Simulation summary

With r²SCAN-D4//ωB97X-D3(BJ), we obtain for the appearance of O⁺ from gaseous ClNO2 under electron impact (co-products: ClNO + 2 e⁻) (remark: not checked against measurements) a reaction threshold energy from thermochemistry at 0 K of 16.98 eV.
With r²SCAN-D4//ωB97X-D3(BJ), we obtain for the gas-phase dissociative electron attachment e⁻ + Si(NMe2)2(NEtMe) → Si(NMe2)(NEtMe) + NMe2⁻ (remark: not checked against measurements) a reaction threshold energy from thermochemistry at 0 K of 1.61 eV.